Simulation summary

## BaSrCaSeO6 [No. 216]
PET-OMAD-S+D3(BJ) (machine-learned potential) results
atomic volume: 12.9 A^3/atom

## MgPtP [P-6m2]
r2SCAN meta-GGA results
ρλ perpendicular to the c-axis: 9.860 10⁻¹⁶ Ω m²
bulk resistivity × MFP, c direction: 15.80 10⁻¹⁶ Ω m²

## CaCu2Ag2 [No. 139]
PET-OMat-S (machine-learned potential) results
C44: 23.05 GPa
Poisson's ratio (Voigt–Reuss–Hill average): 0.385
longitudinal sound velocity v_l (polycrystalline): 3.666 km s⁻¹
v_t (polycrystal): 1.587 km s⁻¹
θ_D from elastic constants: 199.2 K

## CaInSe2 [P4/mmm]
HSE06 hybrid DFT results
DOS within ~0.2 eV of E_F: 0.231 states/eV per atom
Fermi velocity averaged over the Fermi surface: 9.254 10⁵ m/s

## HgMg3STe3 [C2], on the lattice of HgMn3STe3
M06-2X results
calculated band gap E_g: 3.97 eV

## Mg3ZnO4 [P3m1], -2% uniaxial strain along [0001]
PBEsol0 results
calculated band gap E_g: 4.53 eV

## LaSi4Ge [No. 8]
DFT (PBEsol) results
atomic volume: 18.5 A^3/atom

## ScAuAg2 [No. 99]
DFT-LDA results
atomic volume: 17.3 A^3/atom